triclinic YNiZn11 (space group P-1), neutral Ni(Zn) defect (next to 10 Zn), 26-atom supercell, referenced to the pure elements / OFR2 (remark: doubtful: it includes the strain energy of another functional's geometry) / ΔE_f: -0.40 eV
orthorhombic SnS (space group Cmc21), two-dimensional crystal, 3 layers thick / r2SCAN+rVV10 / energy of cleavage: 0.51 J m-2